gas-phase oxidative insertion of Ru(tmm)(CO)$_{2}$ into PH$_{3}$ to form RuH(PH$_{2}$)(tmm)(CO)$_{2}$, tmm: trimethylenemethane by ωB97M-V on a saddle from the learned potential OrbMol-v2 (remark: not checked against measurements; DFT didn't confirm this saddle) → transition-state electronic energy relative to the separated reactants (triplet path) 107.1 kJ/mol
the gas-phase ligand exchange PtF6 + AlI3 → PtF5I + AlFI2 by PBE0-D3(BJ) on a saddle from the learned potential OrbMol-v2 (remark: not checked against measurements; DFT didn't confirm this saddle; strong spin-orbit coupling is left out) → transition-state electronic energy relative to the separated reactants (triplet path) -203.6 kJ/mol
the gas-phase oxygen transfer Co(CO)2(NO) + N2O → CoO(CO)2(NO) + N2 by PBE0-D3(BJ) on a saddle from the learned potential OrbMol-v2 (remark: not checked against measurements; DFT didn't confirm this saddle; spin-contaminated; a far lower saddle may exist) → transition-state electronic energy relative to the separated reactants (singlet path, step 1 of 2) 182.7 kJ/mol
gas-phase abstraction NbH3Cp2 + O → NbH2Cp2 + OH by ωB97M-V on a saddle from the learned potential OrbMol-v2 (remark: not checked against measurements; DFT didn't confirm this saddle) → transition-state electronic energy relative to the separated reactants (triplet path) -6.3 kJ/mol
gas-phase conversion of IrF$_{6}$ to Ir(OOH)F$_{5}$ via protonolysis by H$_{2}$O$_{2}$ with release of HF by PW6B95-D3(BJ) on a saddle from the learned potential OrbMol-v2 (remark: not checked against measurements; DFT didn't confirm this saddle; strong spin-orbit coupling is left out) → transition-state electronic energy relative to the separated reactants (doublet path) 85.5 kJ/mol